First-principles data

Ba2Sb2O7 [No. 74] by PBEsol => heat of formation -2.11 eV/atom
Zr4Si4SeS3 [I4mm] by HSE06 (remark: doubtful: it includes the strain energy of another functional's geometry) => E_mix (ref. ZrSiS and ZrSiSe, both P4/nmm) 10.27 meV/atom